α-cristobalite SiO2(101) with 4.9 single silanols per nm², band of the rock of CH3 bonded to Si (the 3rd highest in wavenumber of 3 such; one mode per cell) at the reacting site before the step O-SiMe3* + MgCp2 → O-Mg(C5H5)* + Si(C5H5)Me3 (earlier: SiMe3(NMe2) binds at O-H and loses NMe2 as HNMe2), 1.6 nm² cell | DFT-PBEsol (remark: not checked against measurements; less sure, as it couples to atoms that were held) | infrared intensity I_⊥ (per cell, field perpendicular to the surface plane): 0.2 km/mol